Simulation summary

[rev-vdW-DF2] Co(0001) surface step from CoO(acac)* to Co(acac)* + O*, acac: acetylacetonate (remark: the saddle has no imaginary mode on a rigid slab): Co-O bond length in the transition state (breaking bond) = 2.52 Å, total net Bader charge of the adsorbed species in the TS geometry = -1.05 e, E_ZPE(TS) − E_ZPE(IS) = -0.05 eV
[rev-vdW-DF2] breakup of the adsorbed acetylacetonate complex Co(CH3C(O)CHC(CH2)O)(acac) into the adsorbates Co(acac) and CH3C(O)CHC(CH2)O on cobalt/silicon-terminated CoSi(100), acac: acetylacetonate (remark: DFT didn't follow the whole path): Co-O bond length in the transition state (breaking bond) = 2.05 Å, transition-state imaginary-mode wavenumber with immobile slab atoms, sign dropped = 136 cm⁻¹, total net Bader charge of the adsorbed species in the TS geometry = -1.48 e, E_ZPE(TS) − E_ZPE(IS) = -0.07 eV